First-principles data

rMS-RPBEl predicts that Ge substituting for B in Ba2AgB2O6 (space group C2/m) (1 in 6) (remark: doubtful: it includes the strain energy of another functional's geometry) has a ΔE_sub of 1.98 eV.